First-principles data

Y2Pt5Zn5 (Pmmm)
functional: r2SCAN meta-GGA
states at Fermi level with spin-orbit coupling: 0.39 per eV per atom
cohesive energy with spin-orbit coupling: 4.25 eV/atom

Pd2VAl intermetallic (P4/mmm, no. 123)
functional: r2SCAN meta-GGA
colour CIELAB (L*): 81
colour CIELAB (a*): -2
colour CIELAB (b*): 3
colour CIELAB (C*): 4

Zr6RhIn intermetallic (R-3, no. 148)
functional: r2SCAN meta-GGA
unscreened plasma energy of free electrons: 3.02 eV
least unscreened plasma energy over polarisations: 2.80 eV
lowest plasmon: 15.56 eV
plasmonic quality −ε1/ε2 at 633 nm: 0.26
sunlight absorbed by an opaque piece: 38 %
daylight through a 10 nm film: 21 %

V5RuGa2 (P-4m2)
functional: r2SCAN meta-GGA
electrons per atom (filled shells, Ga 4p): 2.6
band centre from the Fermi level (filled shells, Ga 4p): -3.00 eV

YbMnF5 (C2/c)
functional: r2SCAN+U
sizes of spin moments (with spin-orbit coupling, Yb): 0.75 μB
sizes of spin moments (with spin-orbit coupling, Mn): 4.09 μB
net spin moment (with spin-orbit coupling): 4.09 μB per formula unit

sodium calcium plutonium sulfide NaCa2PuS4 (P2/m, no. 10)
functional: r2SCAN meta-GGA
site moments (Pu): 4.73 μB

scandium hafnium palladium silicide ScHf2Pd4Si4 (Immm, no. 71)
functional: r2SCAN meta-GGA
elastic constant (C11): 262 GPa
elastic constant (C12): 121 GPa
elastic constant (C13): 114 GPa
elastic constant (C22): 264 GPa
elastic constant (C23): 105 GPa
elastic constant (C33): 306 GPa

Y2RuPt intermetallic (P4/mmm, no. 123)
functional: r2SCAN meta-GGA
interband ε2 (3 eV): 9.5
interband ε2 (5 eV): 8.6

Hf2Ta3Ge4 (P21/c)
functional: r2SCAN meta-GGA
nearest neighbours (Ge–Ge): 2.57 Å
nearest neighbours (Ta–Ge): 2.57 Å
nearest neighbours (Hf–Ge): 2.75 Å

CuMg14AlO16 (P4/mmm)
functional: r2SCAN meta-GGA
mean Bader basin volume (Cu): 10.4 Å³
mean Bader basin volume (Mg): 4.5 Å³
mean Bader basin volume (Al): 3.4 Å³
mean Bader basin volume (O): 13.8 Å³

K2PuSbTe4 (P2/m)
functional: r2SCAN+rVV10
energy above hull: 6 meV/atom
cohesive energy: 3.32 eV/atom
density: 5.51 g/cm³
formation energy with spin-orbit coupling: -1.008 eV/atom

scandium iron palladium carbide Sc2FePdC (P4/mmm, no. 123)
functional: r2SCAN meta-GGA
magnetic moment: 0.00 μB/atom

Sr4Pd2Ga3 (C2/m)
functional: r2SCAN meta-GGA
states at the Fermi level per eV per atom of its element (Sr 4d): 0.45
states at the Fermi level per eV per atom of its element (Pd 4d): 0.17
states at the Fermi level per eV per atom of its element (Ga 4s): 0.034
states at the Fermi level per eV per atom of its element (Ga 4p): 0.50

barium indium oxide BaIn2O4 (Fd-3m, no. 227)
functional: r2SCAN meta-GGA
electrons per atom (filled shells, Ba 5p): 5.8
band centre from the valence band top (filled shells, Ba 5p): -9.95 eV
electrons per atom (filled shells, In 5s): 0.6
band centre from the valence band top (filled shells, In 5s): -4.21 eV
electrons per atom (filled shells, In 5p): 0.8
band centre from the valence band top (filled shells, In 5p): -2.40 eV

Mg13In3 intermetallic (Amm2, no. 38)
functional: r2SCAN meta-GGA
nearest neighbours (Mg–In): 3.11 Å
nearest neighbours (Mg–Mg): 3.14 Å

nickel manganese telluride NiMnTe (F-43m, no. 216)
functional: r2SCAN meta-GGA
sizes of spin moments (with spin-orbit coupling, Ni): 0.53 μB
sizes of spin moments (with spin-orbit coupling, Mn): 4.12 μB
net spin moment (with spin-orbit coupling): 4.99 μB per formula unit

Sr2CuAl2 (Immm)
functional: r2SCAN meta-GGA
quadrupole coupling size (Cu): 11.1 MHz
highest NQR line (Cu): 6.11 MHz
field gradient Vzz (Al): -1.42 ×10²¹ V/m²
field gradient's asymmetry (Al): 0.34
quadrupole coupling size (Al): 5.03 MHz
highest NQR line (Al): 1.48 MHz

MnFe3(PO4)4 (Pm, no. 6)
functional: r2SCAN+U
bulk modulus: 60 GPa

Sc3IrPd2Sn3 intermetallic (P-62m, no. 189)
functional: r2SCAN meta-GGA
bulk modulus: 121 GPa

C18H32O22Y2 (P-1, no. 2)
functional: r2SCAN+rVV10
electrons per atom (filled shells, Y 4d): 1.1
band centre from the valence band top (filled shells, Y 4d): -3.86 eV
electrons per atom (filled shells, H 1s): 0.5
band centre from the valence band top (filled shells, H 1s): -6.15 eV
electrons per atom (filled shells, C 2p): 2.5
band centre from the valence band top (filled shells, C 2p): -4.79 eV

Ag6ZnGa2 (C2/m)
functional: r2SCAN meta-GGA
electrons per atom (filled shells, Ag 4d): 9.8
band centre from the Fermi level (filled shells, Ag 4d): -5.18 eV
electrons per atom (filled shells, Zn 3d): 10
band centre from the Fermi level (filled shells, Zn 3d): -7.78 eV
electrons per atom (filled shells, Ga 4s): 1.4
band centre from the Fermi level (filled shells, Ga 4s): -6.48 eV

Sr2MnRh4Sn3 intermetallic (P-4m2, no. 115)
functional: r2SCAN meta-GGA
elastic constant (C11): 137 GPa
elastic constant (C12): 68.9 GPa
elastic constant (C13): 85.6 GPa
elastic constant (C33): 136 GPa
elastic constant (C44): 34.6 GPa
elastic constant (C66): 39.2 GPa

Zr3Ag4Zn2 intermetallic (Cccm, no. 66)
functional: r2SCAN meta-GGA
unscreened plasma energy of free electrons: 3.92 eV
least unscreened plasma energy over polarisations: 2.29 eV
lowest plasmon: 13.31 eV
plasmonic quality −ε1/ε2 at 633 nm: 0.33
sunlight absorbed by an opaque piece: 36 %
daylight through a 10 nm film: 15 %

MgSb2Se4 (C2/m, no. 12)
functional: r2SCAN+rVV10
calculated least direct gap slope with log volume: 4.81 eV
hydrostatic bulk modulus: 13.2 GPa